Calculated properties

According to PBEsol, neutral oxygen in an interstitial position in MgFe6P4 (No. 187) (supercell size: 33 atoms, reference: pure elements) has a ΔE_f of -0.89 eV. According to LDA, a neutral Hf vacancy (next to 6 Se) in Hf3Zr2S6Se4 (P3m1) (45-atom cell, from the pure elements) (remark: doubtful: it includes the strain energy of another functional's geometry) has a ΔE_f of 7.48 eV.